When MnFe2Si3 (space group Cmmm) is calculated with r2SCAN+rVV10, the formation energy is -0.2 eV per atom. We ran PET-OMat-S (machine-learned potential) on the chromium tantalum niobium germanide CrTa4NbGe6 (space group P2/m) and found that its formation energy is 0.1 eV per atom. We ran MS-B86bl on the tungsten cobalt boride W2CoB2 (space group P4/mbm) (remark: doubtful: it includes the strain energy of another functional's geometry) and found that its formation energy is -0.3 eV per atom. When Pb3Ge3S2Se4 (space group P-3m1) is calculated with optB88-vdW (remark: doubtful: it includes the strain energy of another functional's geometry), the formation energy is -0.4 eV per atom. When Ag2CdSnS2Se2 (space group Aem2) is calculated with WC (remark: doubtful: it includes the strain energy of another functional's geometry), the formation energy is -0.2 eV per atom. We ran hybrid DFT (HSE06) on TaWMo4CoIr (space group Pmm2) and found that its formation energy is 0.0 eV per atom. We ran SevenNet-l3i5 (machine-learned potential) on the Mn-Ni-Al compound MnNi2Al3 (space group P4/mmm) (remark: not the ground state) and found that its formation energy is -0.6 eV per atom. When In4B2N3As3 (space group P3m1) is calculated with TM (remark: doubtful: it includes the strain energy of another functional's geometry), the formation energy is 0.4 eV per atom. When Ti3TaCo4 (space group R-3m) is calculated with PET-OMat-S (machine-learned potential), the formation energy is -0.3 eV per atom. When the Yb-Cu-In compound YbCuIn5 (space group P4/mmm) is calculated with MACE-MPA-0 (machine-learned potential), the formation energy is -0.2 eV per atom. We ran MACE-MPA-0 (machine-learned potential) on the potassium lanthanum tin oxide KLaSn2O6 (space group P4/mmm) and found that its formation energy is -2.3 eV per atom. We ran DFT (r2SCAN) on AlGa2NAs2 (space group Imm2) and found that its formation energy is -0.4 eV per atom. When the lead cadmium selenide Pb3CdSe4 (space group P4/mmm) is calculated with r2SCAN-L, the formation energy is -0.6 eV per atom. We ran PET-OMAD-S (machine-learned potential) on GaSbAl4N2P4 (space group Cm) and found that its formation energy is -0.5 eV per atom. When the vanadium zirconium carbide VZr5C6 (space group C2/m) is calculated with DFT (r2SCAN), the formation energy is -0.9 eV per atom. We ran SevenNet-0 (machine-learned potential) on the tin antimonide SnSb3 (space group R-3m) and found that its formation energy is 0.0 eV per atom.